| crystal | system | functional | remark | result |
|---|---|---|---|---|
| cubic diamond (carbon) | magnesium-sulfur pair (Mg(C)–S(C)), charge -2, atom: S with 4 C at 1.75 to 1.94 Å and 1 Mg at 2.18 Å, part of the defect | HSE06 ΔSCF on r²SCAN geometries | such values missed their lab check, which had only other elements; one k-point can split like atoms by about 0.3 eV | core-level S 2p binding-energy shift (relative to S on C's site at charge +2) -7.46 eV |
| zinc blende ZnS | lead incorporated on the zinc sublattice (Pb(Zn)), charge +2, atom: S with 3 Zn at 2.42 Å and 1 Pb at 2.52 Å, 2.5 Å from the defect | r²SCAN ΔSCF | such values missed their lab check, which had only other elements; less sure, as charge may have moved towards the hole | core-level S 2p binding-energy shift (relative to the perfect crystal) 1.17 eV; final-state (screening) part of the S 2p shift (relative to the perfect crystal) -0.45 eV |